Formula & Case & Functional & Remark & Solute binding energy at the most stable site relative to a substitutional site in bulk NiAl, negative if bound [eV] \\
\hline
Ni-site Ru at the [1$\bar{1}$0] symmetric tilt Σ3 (111) grain boundary in CsCl-type NiAl & 0.57 nm² per solute atom & RPBE & not checked against measurements & -0.13 \\